Simulation summary

- C2HfTi [No. 186]: PET-MAD-S 1.6 (machine-learned potential) heat of formation -0.56 eV/atom